Simulation summary

| Compound | Symmetry | Functional | Remark | Result |
|---|---|---|---|---|
| Rb2AgH3 | #69 | r2SCAN+rVV10 shifted to the HSE06 gap | - | computed E_onset − Eg 0.76 eV; photon energy at which the direct absorption coefficient reaches 10 μm⁻¹ 3.61 eV; direct contribution to the absorption coefficient at 589 nm 0.00 per μm; limiting efficiency of a 0.5-micrometre-thick solar cell based on the direct absorption spectrum 3.4 % |
| RbAuI2Br2 | #14 | r2SCAN+rVV10 shifted to the HSE06 gap | - | computed E_onset − Eg 0.07 eV; photon energy at which the direct absorption coefficient reaches 10 μm⁻¹ 1.75 eV; direct contribution to the absorption coefficient at 589 nm 31 per μm; limiting efficiency of a 0.5-micrometre-thick solar cell based on the direct absorption spectrum 27.3 % |
| TlLuS2 | #166 | r2SCAN shifted to the HSE06 gap | - | computed E_onset − Eg 1.51 eV; photon energy at which the direct absorption coefficient reaches 10 μm⁻¹ 3.79 eV; direct contribution to the absorption coefficient at 589 nm 0.00 per μm; limiting efficiency of a 0.5-micrometre-thick solar cell based on the direct absorption spectrum 1.2 % |
| Ca3In2As4 | #58 | r2SCAN+rVV10 shifted to the HSE06 gap | - | computed E_onset − Eg 0.18 eV; photon energy at which the direct absorption coefficient reaches 10 μm⁻¹ 2.41 eV; direct contribution to the absorption coefficient at 589 nm 5.1 per μm; limiting efficiency of a 0.5-micrometre-thick solar cell based on the direct absorption spectrum 25.0 % |
| Na2TlBiSe4 | #10 | r2SCAN shifted to the HSE06 gap+SOC | - | computed E_onset − Eg 0.74 eV; photon energy at which the direct absorption coefficient reaches 10 μm⁻¹ 1.64 eV; direct contribution to the absorption coefficient at 589 nm 10 per μm; limiting efficiency of a 0.5-micrometre-thick solar cell based on the direct absorption spectrum 5.6 % |
| BiAuO3 | #63 | r2SCAN shifted to the HSE06 gap | - | computed E_onset − Eg 1.48 eV; photon energy at which the direct absorption coefficient reaches 10 μm⁻¹ 2.45 eV; direct contribution to the absorption coefficient at 589 nm 0.11 per μm; limiting efficiency of a 0.5-micrometre-thick solar cell based on the direct absorption spectrum 4.8 % |
| NH4V3O7 | P-1 | r2SCAN+U+rVV10 shifted to the HSE06 gap | - | computed E_onset − Eg 0.05 eV; photon energy at which the direct absorption coefficient reaches 10 μm⁻¹ 2.61 eV; direct contribution to the absorption coefficient at 589 nm 0.00 per μm; limiting efficiency of a 0.5-micrometre-thick solar cell based on the direct absorption spectrum 16.9 % |
| K2Co3ScF12 | C2/m | r2SCAN+U shifted to the HSE06 gap | - | computed E_onset − Eg 0.57 eV; photon energy at which the direct absorption coefficient reaches 10 μm⁻¹ 2.83 eV; direct contribution to the absorption coefficient at 589 nm 2.3 per μm; limiting efficiency of a 0.5-micrometre-thick solar cell based on the direct absorption spectrum 16.4 % |
| ZnTlSb | #62 | r2SCAN shifted to the HSE06 gap+SOC | - | computed E_onset − Eg 0.40 eV; photon energy at which the direct absorption coefficient reaches 10 μm⁻¹ 0.85 eV; direct contribution to the absorption coefficient at 589 nm 86 per μm; limiting efficiency of a 0.5-micrometre-thick solar cell based on the direct absorption spectrum 0.2 % |
| Na2Li2MoO4 | #2 | r2SCAN+U shifted to the HSE06 gap | - | computed E_onset − Eg 0.97 eV; photon energy at which the direct absorption coefficient reaches 10 μm⁻¹ 4.01 eV; direct contribution to the absorption coefficient at 589 nm 0.76 per μm; limiting efficiency of a 0.5-micrometre-thick solar cell based on the direct absorption spectrum 9.4 % |
| CsAtF | #139 | r2SCAN shifted to the HSE06 gap+SOC | - | computed E_onset − Eg 0.52 eV; photon energy at which the direct absorption coefficient reaches 10 μm⁻¹ 3.29 eV; direct contribution to the absorption coefficient at 589 nm 0.71 per μm; limiting efficiency of a 0.5-micrometre-thick solar cell based on the direct absorption spectrum 18.0 % |
| Rb2USe3S | Immm | r2SCAN+rVV10 shifted to the HSE06 gap | - | computed E_onset − Eg 0.13 eV; photon energy at which the direct absorption coefficient reaches 10 μm⁻¹ 1.31 eV; direct contribution to the absorption coefficient at 589 nm 24 per μm; limiting efficiency of a 0.5-micrometre-thick solar cell based on the direct absorption spectrum 27.8 % |
| Na3Er2BiTe6 | C2/m | r2SCAN+rVV10 shifted to the HSE06 gap | 4f levels left out | computed E_onset − Eg 0.24 eV; photon energy at which the direct absorption coefficient reaches 10 μm⁻¹ 2.91 eV; direct contribution to the absorption coefficient at 589 nm 0.00 per μm; limiting efficiency of a 0.5-micrometre-thick solar cell based on the direct absorption spectrum 6.4 % |
| Li2ScPuS4 | P2/m | r2SCAN shifted to the HSE06 gap | - | computed E_onset − Eg 0.25 eV; photon energy at which the direct absorption coefficient reaches 10 μm⁻¹ 2.14 eV; direct contribution to the absorption coefficient at 589 nm 9.5 per μm; limiting efficiency of a 0.5-micrometre-thick solar cell based on the direct absorption spectrum 25.1 % |
| CsCm2Br6 | #162 | r2SCAN+rVV10 shifted to the HSE06 gap | - | computed E_onset − Eg 0.00 eV; photon energy at which the direct absorption coefficient reaches 10 μm⁻¹ 0.69 eV; direct contribution to the absorption coefficient at 589 nm 1.4 per μm |
| Na2CdPd2O6 | #12 | r2SCAN shifted to the HSE06 gap | - | computed E_onset − Eg 0.10 eV; photon energy at which the direct absorption coefficient reaches 10 μm⁻¹ 2.87 eV; direct contribution to the absorption coefficient at 589 nm 0.00 per μm; limiting efficiency of a 0.5-micrometre-thick solar cell based on the direct absorption spectrum 7.6 % |
| SrYAgSeS2 | #63 | r2SCAN shifted to the HSE06 gap | - | computed E_onset − Eg 0.28 eV; photon energy at which the direct absorption coefficient reaches 10 μm⁻¹ 3.75 eV; direct contribution to the absorption coefficient at 589 nm 0.00 per μm; limiting efficiency of a 0.5-micrometre-thick solar cell based on the direct absorption spectrum 6.7 % |
| NbP4O12 | #15 | r2SCAN shifted to the HSE06 gap | - | computed E_onset − Eg 0.07 eV; photon energy at which the direct absorption coefficient reaches 10 μm⁻¹ 5.48 eV; direct contribution to the absorption coefficient at 589 nm 0.00 per μm; limiting efficiency of a 0.5-micrometre-thick solar cell based on the direct absorption spectrum 4.1 % |
| Sr3LaCo2Ta2O12 | #6 | r2SCAN+U shifted to the HSE06 gap | - | computed E_onset − Eg 0.41 eV; photon energy at which the direct absorption coefficient reaches 10 μm⁻¹ 3.39 eV; direct contribution to the absorption coefficient at 589 nm 0.052 per μm; limiting efficiency of a 0.5-micrometre-thick solar cell based on the direct absorption spectrum 12.7 % |
| CsS3 | P-1 | r2SCAN+rVV10 shifted to the HSE06 gap | - | computed E_onset − Eg 0.21 eV; photon energy at which the direct absorption coefficient reaches 10 μm⁻¹ 2.89 eV; direct contribution to the absorption coefficient at 589 nm 0.00 per μm; limiting efficiency of a 0.5-micrometre-thick solar cell based on the direct absorption spectrum 7.7 % |
| Li3BaCrN3 | R-3 | r2SCAN shifted to the HSE06 gap | - | computed E_onset − Eg 0.02 eV; photon energy at which the direct absorption coefficient reaches 10 μm⁻¹ 1.68 eV; direct contribution to the absorption coefficient at 589 nm 49 per μm; limiting efficiency of a 0.5-micrometre-thick solar cell based on the direct absorption spectrum 30.3 % |
| Rb7Fe2O8 | P21/c | r2SCAN+U shifted to the HSE06 gap | - | computed E_onset − Eg 0.01 eV; photon energy at which the direct absorption coefficient reaches 10 μm⁻¹ 1.63 eV; direct contribution to the absorption coefficient at 589 nm 0.80 per μm; limiting efficiency of a 0.5-micrometre-thick solar cell based on the direct absorption spectrum 27.3 % |
| ordered W0.25Mo0.75Te1.5Se0.5 | #187 | r2SCAN+rVV10 shifted to the HSE06 gap | - | computed E_onset − Eg 0.65 eV; photon energy at which the direct absorption coefficient reaches 10 μm⁻¹ 1.68 eV; direct contribution to the absorption coefficient at 589 nm 31 per μm; limiting efficiency of a 0.5-micrometre-thick solar cell based on the direct absorption spectrum 14.4 % |
| K3PaSe8 | #121 | r2SCAN+rVV10 shifted to the HSE06 gap | - | computed E_onset − Eg 0.12 eV; photon energy at which the direct absorption coefficient reaches 10 μm⁻¹ 2.38 eV; direct contribution to the absorption coefficient at 589 nm 0.00 per μm; limiting efficiency of a 0.5-micrometre-thick solar cell based on the direct absorption spectrum 17.2 % |
| BaAgAsSe3 | C2/m | r2SCAN+rVV10 shifted to the HSE06 gap | - | computed E_onset − Eg 0.52 eV; photon energy at which the direct absorption coefficient reaches 10 μm⁻¹ 2.50 eV; direct contribution to the absorption coefficient at 589 nm 5.0 per μm; limiting efficiency of a 0.5-micrometre-thick solar cell based on the direct absorption spectrum 20.0 % |
| PdS2 | #14 | r2SCAN+rVV10 shifted to the HSE06 gap | - | computed E_onset − Eg 0.52 eV; photon energy at which the direct absorption coefficient reaches 10 μm⁻¹ 2.39 eV; direct contribution to the absorption coefficient at 589 nm 1.4 per μm; limiting efficiency of a 0.5-micrometre-thick solar cell based on the direct absorption spectrum 15.3 % |
| Cs2Co2PtSe4 | Fmmm | r2SCAN+rVV10 shifted to the HSE06 gap | - | computed E_onset − Eg 0.18 eV; photon energy at which the direct absorption coefficient reaches 10 μm⁻¹ 2.45 eV; direct contribution to the absorption coefficient at 589 nm 2.3 per μm; limiting efficiency of a 0.5-micrometre-thick solar cell based on the direct absorption spectrum 19.5 % |
| Ca2PoI2 | #164 | r2SCAN shifted to the HSE06 gap+SOC | - | computed E_onset − Eg 0.77 eV; photon energy at which the direct absorption coefficient reaches 10 μm⁻¹ 3.27 eV; direct contribution to the absorption coefficient at 589 nm 0.00 per μm; limiting efficiency of a 0.5-micrometre-thick solar cell based on the direct absorption spectrum 2.2 % |
| BiMg2MnO6 | #146 | r2SCAN+U shifted to the HSE06 gap | - | computed E_onset − Eg 1.62 eV; photon energy at which the direct absorption coefficient reaches 10 μm⁻¹ 2.49 eV; direct contribution to the absorption coefficient at 589 nm 0.00 per μm; limiting efficiency of a 0.5-micrometre-thick solar cell based on the direct absorption spectrum 3.0 % |
| Ba3RuO6 | #14 | r2SCAN shifted to the HSE06 gap | - | computed E_onset − Eg 0.00 eV; photon energy at which the direct absorption coefficient reaches 10 μm⁻¹ 1.38 eV; direct contribution to the absorption coefficient at 589 nm 4.9 per μm; limiting efficiency of a 0.5-micrometre-thick solar cell based on the direct absorption spectrum 29.1 % |
| AcBiCd2O6 | #146 | r2SCAN shifted to the HSE06 gap | - | computed E_onset − Eg 0.75 eV; photon energy at which the direct absorption coefficient reaches 10 μm⁻¹ 3.37 eV; direct contribution to the absorption coefficient at 589 nm 0.00 per μm; limiting efficiency of a 0.5-micrometre-thick solar cell based on the direct absorption spectrum 5.2 % |
| CsCu3Sc2S5 | #63 | r2SCAN shifted to the HSE06 gap | - | computed E_onset − Eg 0.20 eV; photon energy at which the direct absorption coefficient reaches 10 μm⁻¹ 2.71 eV; direct contribution to the absorption coefficient at 589 nm 0.00 per μm; limiting efficiency of a 0.5-micrometre-thick solar cell based on the direct absorption spectrum 14.9 % |